Simulation summary

compound & symmetry & method & rigidity modulus [GPa] & elastic modulus [GPa] \\
\hline
La8Ni2RuCu & Pm & r2SCAN+rVV10 & 14 & 39 \\